1. low-density a-InGaZnO₄ model with ρ = 5.53 g·cm⁻³, Ga atom (bonded to 4 O at 1.80 to 1.90 Å), no defects, quench #4: r²SCAN (remark: such values missed their lab check; a learned potential made the glass) C_Q (e²qQ/h) of ⁷¹Ga -15.4 MHz, quadrupolar asymmetry parameter ηQ 0.60